Computed values

According to r²SCAN, an In atom (bonded to 5 O; to 6 O without the defect; 3.68 Å from the defect) at interstitial H (charge -1; as a hydroxyl; nearest metals Ga at 2.1 Å, Ga at 2.3 Å, In at 2.4 Å, Zn at 2.7 Å and Zn at 3.2 Å) in amorphous In-Ga-Zn oxide (In:Ga:Zn = 2:3:1) (remark: not checked against measurements; a learned potential made the glass; the structure isn't a minimum in HSE06; metals trap two of the electrons, and in HSE06 such forms are almost never as stable as charge +1; without the cell's charged background, about 0.2 eV higher per unit of positive charge; with the core hole its sign may differ) has an initial-state In 1s binding-energy shift (relative to its element's mean in the defect-free film) of 0.03 eV and an initial-state In 1s binding-energy shift (relative to the same atom without the defect) of -0.02 eV.
According to r²SCAN, an In atom (bonded to 6 O; 3.70 Å from the defect) at interstitial H (charge -1; as H on metal; nearest metals In at 1.8 Å, In at 1.8 Å, In at 3.2 Å, In at 3.5 Å and In at 3.6 Å) in a-In-Zn-O (cation ratio In:Zn = 2:1) (remark: not checked against measurements; a learned potential made the glass; usually not the lowest form at this charge; includes a lasting rearrangement of the glass; without the cell's charged background, about 0.2 eV higher per unit of positive charge; with the core hole its sign may differ) has an initial-state In 1s binding-energy shift (relative to its element's mean in the defect-free film) of -0.40 eV and an initial-state In 1s binding-energy shift (relative to the same atom without the defect) of 0.05 eV.
According to r²SCAN, an In atom (bonded to 4 O; to 5 O without the defect; 2.76 Å from the defect) at an O vacancy (charge +2; the missing O was bonded to 1 In and 3 Zn; nearest metals Zn at 2.0 Å, Zn at 2.1 Å, Zn at 2.5 Å, In at 2.8 Å and In at 2.9 Å) in amorphous In-Zn oxide (In:Zn = 1:2) (remark: not checked against measurements; a learned potential made the glass; includes a lasting rearrangement of the glass; without the cell's charged background, about 0.2 eV higher per unit of positive charge; with the core hole its sign may differ) has an initial-state In 1s binding-energy shift (relative to its element's mean in the defect-free film) of 0.66 eV and an initial-state In 1s binding-energy shift (relative to the same atom without the defect) of 0.50 eV.
At the r²SCAN level, an In atom (bonded to 6 O; 2.50 Å from the defect) at interstitial H (charge +1; as a hydroxyl; nearest metals Zn at 2.4 Å, Ga at 2.4 Å, In at 2.4 Å, In at 2.5 Å and Zn at 2.6 Å) in amorphous oxide with a metal composition of In:Ga:Zn = 5:1:3 (remark: not checked against measurements; a learned potential made the glass; without the cell's charged background, about 0.2 eV higher per unit of positive charge; with the core hole its sign may differ) shows an initial-state In 1s binding-energy shift (relative to its element's mean in the defect-free film) of -0.42 eV and an initial-state In 1s binding-energy shift (relative to the same atom without the defect) of 0.05 eV.
According to r²SCAN, an In atom (bonded to 6 O; 3.47 Å from the defect) at an O vacancy (charge 0; the missing O was bonded to 1 In and 2 Ga; nearest metals In at 1.4 Å, Ga at 1.8 Å, Ga at 2.3 Å, In at 3.5 Å and In at 3.5 Å) in amorphous oxide with a metal composition of In:Ga:Zn = 3:1:1 (remark: not checked against measurements; a learned potential made the glass; it may ionize in a larger cell; with the core hole its sign may differ) has an initial-state In 1s binding-energy shift (relative to its element's mean in the defect-free film) of -0.43 eV and an initial-state In 1s binding-energy shift (relative to the same atom without the defect) of 0.03 eV.
At the r²SCAN level, an In atom (bonded to 4 O; 2.64 Å from the defect) at an O vacancy holding two H (charge 0; as two H on metals; the missing O was bonded to 1 In, 1 Ga and 1 Zn; nearest metals Ga at 1.7 Å, Zn at 2.0 Å, In at 2.6 Å, Zn at 3.0 Å and In at 3.6 Å) in low-density amorphous structure of InGaZnO4 at 5.24 grams per cubic centimetre (remark: not checked against measurements; a learned potential made the glass; includes a lasting rearrangement of the glass; with the core hole its sign may differ) shows an initial-state In 1s binding-energy shift (relative to its element's mean in the defect-free film) of 1.08 eV and an initial-state In 1s binding-energy shift (relative to the same atom without the defect) of 1.00 eV.
At the r²SCAN level, an In atom (neighbours O at 2.09, 2.12, 2.12, 2.13, 2.25 and 2.46 Å; nearest metal In at 3.10 Å; 2.59 Å from the defect) at interstitial H (charge +1; as a hydroxyl; nearest metals In at 2.5 Å, In at 2.6 Å, In at 2.6 Å, In at 2.8 Å and In at 3.1 Å) in amorphous In-Ga-Zn oxide (In:Ga:Zn = 10:1:1) (remark: not checked against measurements; a learned potential made the glass; includes a lasting rearrangement of the glass; without the cell's charged background, about 0.2 eV higher per unit of positive charge; with the core hole its sign may differ) shows an initial-state In 1s binding-energy shift (relative to its element's mean in the defect-free film) of -0.14 eV and an initial-state In 1s binding-energy shift (relative to the same atom without the defect) of 0.20 eV.
At the r²SCAN level, an In atom (bonded to 5 O; 2.82 Å from the defect) at interstitial H (charge +1; as a hydroxyl; nearest metals In at 2.6 Å, In at 2.7 Å, In at 2.8 Å, In at 2.9 Å and In at 3.1 Å) in a-In-Zn-O (cation ratio In:Zn = 5:1) (remark: not checked against measurements; a learned potential made the glass; without the cell's charged background, about 0.2 eV higher per unit of positive charge; with the core hole its sign may differ) shows an initial-state In 1s binding-energy shift (relative to its element's mean in the defect-free film) of -0.08 eV and an initial-state In 1s binding-energy shift (relative to the same atom without the defect) of 0.11 eV.